Simulation summary

[BEEF-vdW] Mn3Co4Al (Cmmm), Cmmm order with 42% unlike pairs (remark: doubtful: it includes the strain energy of another functional's geometry): energy relative to the I4/mmm ordering = 5.945 meV atom⁻¹